We ran r²SCAN+rVV10 on the etch step (*Si)SiF3 + HF(g) → *SiH + SiF4(g) (HF breaking the last Si-Si back bond; once the site has reacted with 2 HF) on (2×1)-reconstructed Si0.5Ge0.5(100) surface with each dimer atom terminated by one hydrogen atom (at the Si that starts bonded to F at 1.58, F at 1.59, F at 1.59 and Si at 2.33 Å, whose 2.33 Å bond breaks, 1.22 nm² cell) (remark: not checked against measurements; one random arrangement of the alloy) and found that its adsorption energy E_ads before reaction (negative = exothermic) is -0.28 eV.

When the reaction SiCl2(g) + CH3* → CH2(SiHCl2)* (insertion in a surface bond) at a surface Si atom on 4H-SiC(0001) with all other sites capped by H (a neighbouring Si bears H, 0.98 nm² cell) is calculated with rev-vdW-DF2//r²SCAN+rVV10 (remark: not checked against measurements), the E_ads before reaction (negative = bound) is -0.35 eV and the ΔE_rxn from the separated reactants to the product is -1.31 eV.

We ran r²SCAN+rVV10 on the etch step (*O)2SnF2 + HF(g) → (*O)SnF3···*OH (HF adding across the Sn-O back bond; once the site has reacted with 1 HF; Sn in place of the reacting Si atom; the site also has a dative bond to *OH) on OH-terminated SiO2(101) (α-cristobalite, single silanols, 4.9 OH nm⁻²) (1.63 nm² cell) (remark: not checked against measurements) and found that its adsorption energy E_ads before reaction (negative = exothermic) is -0.66 eV, its reaction energy ΔE_r (product relative to isolated reactants) is -0.81 eV and its net energy change from non-interacting reactants to product at the preferred site among those tested is -0.91 eV.

We ran HSE06-D3(BJ)//r²SCAN+rVV10 on the ligand transfer F* + SiCl4 → Cl* + SiFCl3, which hands Cl to a top In atom (originally bonded to 6 F) on InF3(01-12) (1.17 nm² cell) (remark: not checked against measurements) and found that its E_ads before reaction (negative = bound) is -0.47 eV, its E_rxn, isolated reactants to isolated products is -0.88 eV, its reaction energy from the separated reactants to the adsorbed products, before desorption is -1.09 eV and its desorption energy of the product molecule is 0.21 eV.

We ran r²SCAN+rVV10 on the reaction GaCH3(g) + H* → GaH(CH3)* (insertion in a surface bond) at a surface Si atom on Si(110) with hydrogen termination (1.25 nm² cell) (remark: not checked against measurements) and found that its adsorption energy E_ads of the reactant (negative = exothermic) is -0.34 eV and its ΔE_rxn (separated reactants → product) is -1.36 eV.

We ran RPBE//r²SCAN+rVV10 on the reaction SiCl2(g) + Cl* → SiCl3* (insertion in a surface bond) at a surface Si atom on Cl-covered Si(001)-2×1, with one P atom just under the site (2.36 nm² cell) (remark: not checked against measurements) and found that its E_ads before reaction (negative = bound) is 0.87 eV and its ΔE_rxn from the separated reactants to the product is -0.25 eV.

We ran HSE06-D3(BJ)//r²SCAN+rVV10 on the etch step *In + *OH + HI(g) → *In-I + H2O(g) (HI turning OH into H2O, with its I going to In) on amorphous InGaZnO4 (6.9 OH/nm²) (1.16 nm² cell) (remark: not checked against measurements; one patch of a glass that a learned potential made; the surface is metastable, as it has a lower form) and found that its E_ads before reaction (negative = bound) is -0.55 eV, its E_rxn, isolated reactants to isolated products is -1.43 eV, its best-site net reaction energy including product desorption, relative to the separated reactants is -1.59 eV and its reaction energy from the separated reactants to the adsorbed products, before desorption is -1.90 eV.

We ran RPBE//r²SCAN+rVV10 on the reaction Ge2H6(g) → GeH3* + GeH3* (dissociative adsorption; GeH3 goes to the Si atom and GeH3 to the Sn atom) at the two atoms of one dimer (bare Si and bare Sn) on otherwise H-terminated Si(001)-(2×1) (2.36 nm² cell) (remark: not checked against measurements) and found that its E_ads before reaction (negative = bound) is 0.17 eV and its ΔE_rxn from the separated reactants to the product is -1.34 eV.